Calculated properties

HfTa6Sn6 (P6/mmm) by r2SCAN → resistivity times mean free path along worst axis 33.8 ×10⁻¹⁶ Ω m²